crystal	system	functional	remark	base-10 logarithm of the forward rate per unoccupied site in s⁻¹, from the gas at 1 Torr, 150 °C	base-10 logarithm of the forward rate per unoccupied site in s⁻¹, from the gas at 1 Torr, 250 °C	base-10 logarithm of the forward rate per unoccupied site in s⁻¹, from the gas at 1 Torr, 350 °C
am-SiO2 with 4.1 F per nm² of surface	ligand transfer F* + GaCl3 → Cl* + GaFCl2, which hands Cl to a top Si atom (originally bonded to 3 O and 1 F), simulation cell with a 1.45 nm² cross-section parallel to the surface	transition-state theory on RPBE//r2SCAN+rVV10	r2SCAN+rVV10 missed its lab check on barriers; one patch of a glass that a learned potential made; the products lie above the transition state; the surface is metastable, as it has a lower form	-16.4	-13.1	-10.9